OH-terminated amorphous InGaZnO$_4$ (6.9 OH nm⁻²), O atom (bonded to H and C; donating an H bond to O) of intact adsorbed acetic acid, coverage 0.86 per nm² | PBEsol ΔSCF on r2SCAN+rVV10 geometries (remark: not checked against measurements; one small patch, and a learned potential made the glass; the surface is metastable, as it has a lower form) | ΔE$_B$(O 1s) referenced to gas-phase AcOH (O bonded to H and C): -1.95 eV